beta-Si3N4 (P63/m), O on N's site next to interstitial O, charge 0, spin 1/2, on the N site with 3 Si at a mean 1.73 Å, about Cs symmetry | r²SCAN on HSE06 geometries | net spin on all the N atoms 0.40 electrons | net spin on all the O atoms 0.61 electrons | net spin on all the Si atoms -0.01 electrons
m-zirconia, N(i) defect, +2 charge state, S = 1/2, symmetry close to C1 | r²SCAN on HSE06 geometries | net spin on all the N atoms 0.65 electrons | net spin on all the O atoms 0.33 electrons | net spin on all the Zr atoms 0.02 electrons
sinoite (disilicon dinitride oxide), Vac(O)-Vac(O) pair, -1 charge state, S = 1/2, symmetry close to Cs | DD-PBE0 on HSE06 geometries | net spin on all the N atoms 0.26 electrons | net spin on all the O atoms 0.03 electrons | net spin on all the Si atoms 0.72 electrons
diamond cubic Si (Fd-3m), N on Si's site next to Zn on Si's site, charge 0, spin 1/2, about Cs symmetry | DD-PBE0 on HSE06 geometries | net spin on all the N atoms 0.01 electrons | net spin on all the Si atoms 0.89 electrons | net spin on all the Zn atoms 0.10 electrons
zircon-type ZrSiO4, N(O) defect, 0 charge state, S = 1/2, symmetry close to Cs | HSE06 | net spin on all the N atoms 0.87 electrons | net spin on all the O atoms 0.13 electrons | net spin on all the Si atoms 0.01 electrons | net spin on all the Zr atoms -0.01 electrons
α-quartz SiO2 (P3221), N on O's site, charge +1, spin 1, about C1 symmetry | HSE06 (remark: HSE06, which gave the structure, may spread the hole too far) | net spin on all the N atoms 1.76 electrons | net spin on all the O atoms 0.25 electrons | net spin on all the Si atoms -0.01 electrons
anatase (titanium dioxide), N(O) defect, net charge 0, spin state S = 1/2, defect symmetry ~C2v | DD-PBE0 on HSE06 geometries (remark: this charge is never the stable one) | net spin on all the N atoms 0.81 electrons | net spin on all the O atoms 0.22 electrons | net spin on all the Ti atoms -0.03 electrons
zinc oxide, N(O)-Vac(Zn) pair, -2 charge state, S = 1/2, symmetry close to Cs | PBEsol on HSE06 geometries | net spin on all the N atoms 0.82 electrons | net spin on all the O atoms 0.10 electrons | net spin on all the Zn atoms 0.08 electrons
rutile SnO2 (P42/mnm), N on O's site, charge +2, spin 1/2, about C1 symmetry | DD-PBE0 on HSE06 geometries (remark: this charge is never the stable one) | net spin on all the N atoms 0.80 electrons | net spin on all the O atoms 0.20 electrons | net spin on all the Sn atoms 0.01 electrons
C-type yttrium oxide, N(O) defect, +2 charge state, S = 1/2, symmetry close to C1 | DD-PBE0 on HSE06 geometries | net spin on all the N atoms 0.71 electrons | net spin on all the O atoms 0.26 electrons | net spin on all the Y atoms 0.04 electrons